Relaxed structures from a DFT study of RuOF4 adsorbed on Ru(0001) precovered with 7.9 CO per nm²

They can include metastable forms and reference structures, such as a clean host or a free molecule. Learned potentials proposed many of the starting structures, and made any amorphous part.

A slab (C8F4O9Ru65), relaxed in rev-vdW-DF2 with the first 32 atoms held:
86
Lattice="10.8425 0 0 -5.4212 9.3898 0 0 0 22.5" pbc="T T F"
Ru 0 1.565 6
Ru 2.711 1.565 6
Ru 5.421 1.565 6
Ru 8.132 1.565 6
Ru -1.355 3.912 6
Ru 1.355 3.912 6
Ru 4.066 3.912 6
Ru 6.777 3.912 6
Ru -2.711 6.26 6
Ru 0 6.26 6
Ru 2.711 6.26 6
Ru 5.421 6.26 6
Ru -4.066 8.607 6
Ru -1.355 8.607 6
Ru 1.355 8.607 6
Ru 4.066 8.607 6
Ru 1.355 0.783 8.138
Ru 4.066 0.783 8.138
Ru 6.777 0.783 8.138
Ru 9.487 0.783 8.138
Ru 0 3.13 8.138
Ru 2.711 3.13 8.138
Ru 5.421 3.13 8.138
Ru 8.132 3.13 8.138
Ru -1.355 5.477 8.138
Ru 1.355 5.477 8.138
Ru 4.066 5.477 8.138
Ru 6.777 5.477 8.138
Ru -2.711 7.825 8.138
Ru 0 7.825 8.138
Ru 2.711 7.825 8.138
Ru 5.421 7.825 8.138
Ru -0.008 1.57 10.243
Ru 4.062 3.878 10.196
Ru -0.011 6.254 10.24
Ru 2.696 6.288 10.236
Ru -1.355 8.604 10.243
Ru 2.715 1.564 10.262
Ru 5.444 1.563 10.264
Ru 8.125 1.56 10.261
Ru -1.335 3.918 10.261
Ru 1.359 3.895 10.262
Ru 6.767 3.918 10.304
Ru -2.709 6.248 10.277
Ru 5.423 6.274 10.281
Ru -4.074 8.597 10.27
Ru 1.374 8.61 10.278
Ru 4.083 8.585 10.296
Ru 3.997 5.436 12.243
Ru 6.763 0.818 12.338
Ru 2.745 3.156 12.314
Ru 1.334 0.833 12.38
Ru 4.072 0.798 12.392
Ru 9.464 0.764 12.394
Ru -0.016 3.127 12.363
Ru 8.122 3.122 12.432
Ru 1.342 5.436 12.375
Ru -1.354 5.5 12.359
Ru 6.804 5.495 12.377
Ru -2.676 7.821 12.39
Ru 0.026 7.836 12.392
Ru 2.75 7.765 12.357
Ru 5.442 7.899 12.432
Ru 5.434 3.134 12.453
C -1.428 3.885 13.822
O 4.294 4.255 13.824
C 6.844 2.625 13.954
C 1.224 1.279 14.239
C 9.172 0.651 14.29
C 4.143 1.081 14.28
C 1.459 5.104 14.265
C -2.546 7.692 14.299
C 0.417 7.955 14.259
Ru 4.973 6.154 14.368
F 3.199 7.227 14.374
F 6.778 5.331 14.488
F 5.649 8.025 14.557
O -1.299 4.031 14.992
O 6.769 2.464 15.116
O 8.996 0.607 15.423
O 4.172 1.246 15.419
O 1.168 1.529 15.364
O 1.542 4.893 15.391
O -2.454 7.627 15.442
O 0.631 8.043 15.387
F 4.639 5.939 16.208

A slab (C8F4O9Ru65), relaxed in rev-vdW-DF2 with the first 32 atoms held:
86
Lattice="10.8425 0 0 -5.4212 9.3898 0 0 0 22.5" pbc="T T F"
Ru 0 1.565 6
Ru 2.711 1.565 6
Ru 5.421 1.565 6
Ru 8.132 1.565 6
Ru -1.355 3.912 6
Ru 1.355 3.912 6
Ru 4.066 3.912 6
Ru 6.777 3.912 6
Ru -2.711 6.26 6
Ru 0 6.26 6
Ru 2.711 6.26 6
Ru 5.421 6.26 6
Ru -4.066 8.607 6
Ru -1.355 8.607 6
Ru 1.355 8.607 6
Ru 4.066 8.607 6
Ru 1.355 0.783 8.138
Ru 4.066 0.783 8.138
Ru 6.777 0.783 8.138
Ru 9.487 0.783 8.138
Ru 0 3.13 8.138
Ru 2.711 3.13 8.138
Ru 5.421 3.13 8.138
Ru 8.132 3.13 8.138
Ru -1.355 5.477 8.138
Ru 1.355 5.477 8.138
Ru 4.066 5.477 8.138
Ru 6.777 5.477 8.138
Ru -2.711 7.825 8.138
Ru 0 7.825 8.138
Ru 2.711 7.825 8.138
Ru 5.421 7.825 8.138
Ru -1.337 3.908 10.232
Ru 4.059 3.882 10.189
Ru -0.005 6.271 10.249
Ru 2.693 6.285 10.24
Ru -1.351 8.603 10.247
Ru 0.002 1.565 10.251
Ru 2.723 1.564 10.262
Ru 5.441 1.565 10.268
Ru 8.13 1.573 10.276
Ru 1.362 3.894 10.257
Ru 6.776 3.921 10.309
Ru -2.709 6.261 10.277
Ru 5.425 6.27 10.284
Ru -4.077 8.596 10.268
Ru 1.373 8.608 10.28
Ru 4.085 8.592 10.293
Ru 3.999 5.436 12.246
Ru 6.77 0.813 12.335
Ru -0.024 3.12 12.302
Ru 2.755 3.157 12.312
Ru 1.343 0.826 12.374
Ru 4.082 0.801 12.401
Ru 9.468 0.788 12.411
Ru 8.141 3.117 12.363
Ru -1.364 5.438 12.394
Ru 1.346 5.423 12.382
Ru 6.808 5.495 12.383
Ru -2.686 7.842 12.381
Ru 0.033 7.847 12.404
Ru 2.749 7.773 12.351
Ru 5.435 7.905 12.431
Ru 5.441 3.143 12.465
O 4.304 4.269 13.836
C 6.85 2.673 13.921
C 1.246 1.357 14.211
C 9.202 0.727 14.307
C 4.189 1.131 14.279
C -1.41 4.998 14.258
C 1.528 5.066 14.257
C -2.599 7.84 14.297
C 0.394 7.924 14.278
Ru 4.957 6.177 14.368
F 3.181 7.251 14.373
F 6.761 5.368 14.499
F 5.621 8.055 14.553
O 6.87 2.555 15.092
O 1.188 1.66 15.323
O 9.042 0.695 15.444
O 4.236 1.322 15.414
O -1.417 4.761 15.386
O 1.639 4.839 15.379
O -2.53 7.836 15.444
O 0.59 7.988 15.411
F 4.623 5.974 16.211

A slab (C8F4O9Ru65), relaxed in rev-vdW-DF2 with the first 32 atoms held:
86
Lattice="10.8425 0 0 -5.4212 9.3898 0 0 0 22.5" pbc="T T F"
Ru 0 1.565 6
Ru 2.711 1.565 6
Ru 5.421 1.565 6
Ru 8.132 1.565 6
Ru -1.355 3.912 6
Ru 1.355 3.912 6
Ru 4.066 3.912 6
Ru 6.777 3.912 6
Ru -2.711 6.26 6
Ru 0 6.26 6
Ru 2.711 6.26 6
Ru 5.421 6.26 6
Ru -4.066 8.607 6
Ru -1.355 8.607 6
Ru 1.355 8.607 6
Ru 4.066 8.607 6
Ru 1.355 0.783 8.138
Ru 4.066 0.783 8.138
Ru 6.777 0.783 8.138
Ru 9.487 0.783 8.138
Ru 0 3.13 8.138
Ru 2.711 3.13 8.138
Ru 5.421 3.13 8.138
Ru 8.132 3.13 8.138
Ru -1.355 5.477 8.138
Ru 1.355 5.477 8.138
Ru 4.066 5.477 8.138
Ru 6.777 5.477 8.138
Ru -2.711 7.825 8.138
Ru 0 7.825 8.138
Ru 2.711 7.825 8.138
Ru 5.421 7.825 8.138
Ru 8.14 1.571 10.235
Ru -1.348 3.917 10.227
Ru 4.071 3.876 10.201
Ru -0.013 6.254 10.234
Ru 2.698 6.277 10.245
Ru -1.334 8.6 10.232
Ru 0.017 1.559 10.259
Ru 2.695 1.572 10.285
Ru 5.444 1.569 10.26
Ru 1.369 3.899 10.269
Ru 6.774 3.906 10.305
Ru -2.71 6.244 10.27
Ru 5.431 6.273 10.273
Ru -4.068 8.608 10.264
Ru 1.369 8.603 10.29
Ru 4.078 8.581 10.29
Ru 4.008 5.438 12.245
Ru -1.345 5.499 12.339
Ru 1.36 0.781 12.354
Ru 4.056 0.787 12.381
Ru 6.78 0.79 12.396
Ru 9.506 0.753 12.377
Ru 0.025 3.11 12.425
Ru 2.726 3.147 12.408
Ru 5.454 3.129 12.449
Ru 8.126 3.108 12.419
Ru 1.341 5.495 12.376
Ru 6.819 5.48 12.373
Ru -2.643 7.818 12.39
Ru 0.008 7.824 12.361
Ru 2.758 7.767 12.386
Ru 5.457 7.883 12.407
C -1.369 3.837 13.836
O 4.304 4.243 13.814
C 1.228 2.504 13.918
C 0.994 8.846 13.902
C 6.865 2.555 13.962
C 9.431 0.733 14.303
C 4.003 1.079 14.276
C 1.267 5.548 14.299
C -2.335 7.608 14.272
Ru 5.038 6.147 14.357
F 3.299 7.248 14.387
F 6.833 5.305 14.476
F 5.766 8.006 14.53
O -1.376 4.09 14.993
O 1.359 2.338 15.076
O 6.791 2.468 15.13
O 1.039 8.709 15.068
O 9.376 0.762 15.447
O 3.999 1.241 15.413
O 1.209 5.545 15.444
O -2.143 7.495 15.401
F 4.727 5.926 16.199

A slab (C8F4O9Ru65), relaxed in rev-vdW-DF2 with the first 32 atoms held:
86
Lattice="10.8425 0 0 -5.4212 9.3898 0 0 0 22.5" pbc="T T F"
Ru 0 1.565 6
Ru 2.711 1.565 6
Ru 5.421 1.565 6
Ru 8.132 1.565 6
Ru -1.355 3.912 6
Ru 1.355 3.912 6
Ru 4.066 3.912 6
Ru 6.777 3.912 6
Ru -2.711 6.26 6
Ru 0 6.26 6
Ru 2.711 6.26 6
Ru 5.421 6.26 6
Ru -4.066 8.607 6
Ru -1.355 8.607 6
Ru 1.355 8.607 6
Ru 4.066 8.607 6
Ru 1.355 0.783 8.138
Ru 4.066 0.783 8.138
Ru 6.777 0.783 8.138
Ru 9.487 0.783 8.138
Ru 0 3.13 8.138
Ru 2.711 3.13 8.138
Ru 5.421 3.13 8.138
Ru 8.132 3.13 8.138
Ru -1.355 5.477 8.138
Ru 1.355 5.477 8.138
Ru 4.066 5.477 8.138
Ru 6.777 5.477 8.138
Ru -2.711 7.825 8.138
Ru 0 7.825 8.138
Ru 2.711 7.825 8.138
Ru 5.421 7.825 8.138
Ru -1.347 3.923 10.229
Ru 4.067 3.872 10.196
Ru -0.015 6.247 10.243
Ru 2.697 6.28 10.236
Ru -1.348 8.598 10.24
Ru 0.009 1.558 10.264
Ru 2.7 1.562 10.282
Ru 5.45 1.562 10.262
Ru 8.13 1.563 10.258
Ru 1.364 3.901 10.27
Ru 6.772 3.913 10.305
Ru -2.705 6.242 10.277
Ru 5.432 6.268 10.275
Ru -4.071 8.606 10.258
Ru 1.378 8.609 10.275
Ru 4.083 8.581 10.289
Ru 4.006 5.437 12.239
Ru 6.779 0.815 12.343
Ru 9.479 0.743 12.392
Ru 1.363 0.783 12.359
Ru 4.069 0.785 12.39
Ru 0.022 3.108 12.425
Ru 2.734 3.144 12.384
Ru 5.444 3.126 12.445
Ru 8.129 3.117 12.42
Ru -1.347 5.497 12.357
Ru 1.348 5.473 12.373
Ru 6.813 5.484 12.375
Ru -2.665 7.822 12.387
Ru 0.032 7.843 12.386
Ru 2.761 7.771 12.351
Ru 5.446 7.886 12.407
C -1.379 3.847 13.837
O 4.287 4.243 13.812
C 1.159 2.368 13.908
C 6.859 2.557 13.937
C 0.46 8.153 14.226
C 9.348 0.694 14.312
C 4.034 1.088 14.278
C 1.388 5.346 14.292
C -2.505 7.657 14.291
Ru 4.988 6.157 14.36
F 3.235 7.275 14.369
F 6.775 5.298 14.485
F 5.701 8.022 14.533
O -1.374 4.102 14.995
O 1.308 2.208 15.065
O 6.782 2.374 15.097
O 0.696 8.329 15.341
O 4.02 1.268 15.413
O 1.408 5.242 15.434
O -2.389 7.561 15.431
O 9.261 0.707 15.455
F 4.646 5.945 16.199

A slab (C8F4O9Ru65), relaxed in rev-vdW-DF2 with the first 32 atoms held:
86
Lattice="10.8425 0 0 -5.4212 9.3898 0 0 0 22.5" pbc="T T F"
Ru 0 1.565 6
Ru 2.711 1.565 6
Ru 5.421 1.565 6
Ru 8.132 1.565 6
Ru -1.355 3.912 6
Ru 1.355 3.912 6
Ru 4.066 3.912 6
Ru 6.777 3.912 6
Ru -2.711 6.26 6
Ru 0 6.26 6
Ru 2.711 6.26 6
Ru 5.421 6.26 6
Ru -4.066 8.607 6
Ru -1.355 8.607 6
Ru 1.355 8.607 6
Ru 4.066 8.607 6
Ru 1.355 0.783 8.138
Ru 4.066 0.783 8.138
Ru 6.777 0.783 8.138
Ru 9.487 0.783 8.138
Ru 0 3.13 8.138
Ru 2.711 3.13 8.138
Ru 5.421 3.13 8.138
Ru 8.132 3.13 8.138
Ru -1.355 5.477 8.138
Ru 1.355 5.477 8.138
Ru 4.066 5.477 8.138
Ru 6.777 5.477 8.138
Ru -2.711 7.825 8.138
Ru 0 7.825 8.138
Ru 2.711 7.825 8.138
Ru 5.421 7.825 8.138
Ru 8.132 1.57 10.245
Ru -1.355 3.905 10.211
Ru 4.07 3.882 10.206
Ru -0.006 6.256 10.24
Ru 2.703 6.281 10.244
Ru -1.349 8.594 10.245
Ru 0.012 1.565 10.253
Ru 2.696 1.579 10.278
Ru 5.445 1.566 10.258
Ru 1.361 3.899 10.264
Ru 6.78 3.911 10.304
Ru -2.709 6.26 10.281
Ru 5.42 6.271 10.268
Ru -4.067 8.604 10.257
Ru 1.364 8.61 10.279
Ru 4.076 8.589 10.287
Ru 1.362 0.781 12.341
Ru 4.008 5.431 12.255
Ru -2.67 7.865 12.339
Ru 4.04 0.783 12.384
Ru 6.771 0.81 12.404
Ru 9.501 0.758 12.381
Ru 0.015 3.111 12.412
Ru 2.72 3.143 12.385
Ru 5.437 3.148 12.449
Ru 8.122 3.106 12.414
Ru -1.351 5.51 12.416
Ru 1.372 5.483 12.363
Ru 6.813 5.479 12.37
Ru -0.011 7.833 12.405
Ru 2.761 7.775 12.387
Ru 5.452 7.885 12.387
C 1.205 2.466 13.898
C -1.369 3.924 13.873
O 4.35 4.297 13.859
C -1.425 6.843 13.93
C 1.019 8.795 13.914
C 6.849 2.498 13.951
C 9.449 0.728 14.307
C 3.939 0.887 14.296
C 1.372 5.481 14.292
Ru 5.107 6.161 14.346
F 3.364 7.26 14.383
F 6.894 5.318 14.465
F 5.907 8.017 14.47
O 1.368 2.318 15.054
O 6.763 2.444 15.122
O -1.364 3.916 15.054
O -1.56 7.063 15.075
O 1.151 8.731 15.08
O 3.906 0.94 15.442
O 1.345 5.451 15.436
O 9.413 0.74 15.451
F 4.853 5.997 16.201

A slab (C8O8Ru64), relaxed in rev-vdW-DF2 with the first 32 atoms held:
80
Lattice="10.8425 0 0 -5.4212 9.3898 0 0 0 22.5" pbc="T T F"
Ru 0 1.565 6
Ru 2.711 1.565 6
Ru 5.421 1.565 6
Ru 8.132 1.565 6
Ru -1.355 3.912 6
Ru 1.355 3.912 6
Ru 4.066 3.912 6
Ru 6.777 3.912 6
Ru -2.711 6.26 6
Ru 0 6.26 6
Ru 2.711 6.26 6
Ru 5.421 6.26 6
Ru -4.066 8.607 6
Ru -1.355 8.607 6
Ru 1.355 8.607 6
Ru 4.066 8.607 6
Ru 1.355 0.783 8.138
Ru 4.066 0.783 8.138
Ru 6.777 0.783 8.138
Ru 9.487 0.783 8.138
Ru 0 3.13 8.138
Ru 2.711 3.13 8.138
Ru 5.421 3.13 8.138
Ru 8.132 3.13 8.138
Ru -1.355 5.477 8.138
Ru 1.355 5.477 8.138
Ru 4.066 5.477 8.138
Ru 6.777 5.477 8.138
Ru -2.711 7.825 8.138
Ru 0 7.825 8.138
Ru 2.711 7.825 8.138
Ru 5.421 7.825 8.138
Ru -1.341 3.925 10.236
Ru 4.07 3.902 10.24
Ru -0.008 6.246 10.25
Ru -4.067 8.611 10.231
Ru -1.352 8.598 10.248
Ru 1.369 8.609 10.243
Ru 0.007 1.561 10.278
Ru 2.702 1.556 10.262
Ru 5.441 1.558 10.253
Ru 8.132 1.564 10.261
Ru 1.362 3.908 10.264
Ru 6.779 3.906 10.286
Ru -2.695 6.24 10.256
Ru 2.717 6.267 10.251
Ru 5.432 6.255 10.273
Ru 4.077 8.584 10.268
Ru 6.774 0.773 12.334
Ru 2.743 3.128 12.325
Ru 4.096 5.485 12.31
Ru 6.744 5.491 12.315
Ru 2.73 7.799 12.313
Ru 5.406 7.798 12.314
Ru 9.464 0.704 12.423
Ru 1.364 0.791 12.375
Ru 4.064 0.798 12.405
Ru 0.013 3.114 12.447
Ru 5.421 3.138 12.37
Ru 8.108 3.128 12.447
Ru -1.345 5.497 12.367
Ru 1.4 5.478 12.415
Ru -2.741 7.807 12.413
Ru 0.016 7.822 12.403
C -1.365 3.875 13.842
C 6.88 2.677 13.947
C 0.949 2.176 13.954
C 9.278 0.355 14.287
C 3.988 1.05 14.291
C 1.735 5.281 14.279
C -3.049 7.672 14.285
C 0.172 7.866 14.299
O -1.357 4.157 14.999
O 1.107 2.066 15.115
O 6.688 2.517 15.097
O 9.161 0.169 15.421
O 3.944 1.184 15.435
O 1.924 5.159 15.411
O -3.205 7.597 15.427
O 0.261 7.899 15.449
